formula, symmetry, case, functional, result, experimental value
Ti4O5, I4/m, +3% uniaxial deformation along [001], r2SCAN, lattice constant a 6.560 Å; lattice constant c 4.268 Å; density 4.909 g/cm³; mean distance to the nearest neighbour 2.029 Å; shortest distance from O to its first shell of neighbours 1.999 Å; longest distance from O to its first shell of neighbours 2.142 Å, "unstrained TiO1.25 (I4/m): a = 6.594 Å (ordered tetragonal superstructure, long annealed at 700 and 400 C)"
In3GaS4Te2, Cm, pressurized to 4.5 GPa, r2SCAN, lattice constant a 12.95 Å; lattice constant b 3.896 Å; lattice constant c 11.20 Å; density 5.134 g/cm³; mean distance to the nearest neighbour 2.436 Å; shortest distance from Te to its first shell of neighbours 2.581 Å, -